Calculated properties

Task: estimate the GGA-PBE result for a (11-20)-oriented surface of Mg2SSe (R3m, rhombohedral) (t_film = 6.2 Å).
Answer: avg. NN distance rNN 2.436 Å, geometric slab thickness excluding atomic radii 4.505 Å and shortest interatomic distance d_min 2.373 Å

Task: estimate the GGA-PBE result for a (11-20)-oriented surface of AlScO3 (R-3, rhombohedral) (t_film = 7.6 Å).
Answer: avg. NN distance rNN 1.897 Å, geometric slab thickness excluding atomic radii 6.862 Å and shortest interatomic distance d_min 1.788 Å

Task: estimate the GGA-PBE result for a free-standing 2D crystal of B4C2SeS.
Answer: avg. NN distance rNN 1.723 Å, thickness between the outermost atoms 2.865 Å, a-axis lattice constant 2.913 Å, unit-cell parameter b 5.036 Å, Se–neighbour distance averaged over the 3 closest atoms 2.019 Å and S–neighbour distance averaged over the 3 closest atoms 1.880 Å

Q: What does GGA-PBEsol give for a (11-20)-oriented surface of wurtzite MgO (P63mc, hexagonal) (t_film = 9.9 Å)?
A: The avg. NN distance rNN is 1.939 Å, the geometric slab thickness excluding atomic radii is 8.217 Å and the shortest interatomic distance d_min is 1.903 Å.